trigonal Ge3Si2Sn(11-20) slab [#156], H-terminated 4.0 Å slab / DFT-PBEsol / ionization potential: 5.0 eV
monoclinic ordered Hf0.5Ti0.5O2 [#13] / DFT-PBE / lattice constant a: 4.785 Å / lattice constant b: 5.621 Å / lattice constant c: 5.082 Å / density: 7.061 g/cm³ / mean distance to the nearest neighbour: 1.941 Å / β of the conventional cell: 92.45 ° [experimental value: Hf0.5Ti0.5O2 (Pbcn): density 7.21 g/cm³]